{"formula": "Ag4NiZn3", "sg": "P4/mmm, No. 123", "xc": "PBEsol", "cell volume per atom [A^3/atom]": 15}
{"formula": "CaMgRh2O2", "sg": "Fmmm, No. 69", "xc": "PBEsol", "calculated density [g/cm3]": 5.951, "cell parameter along the c axis [Å]": 11.85}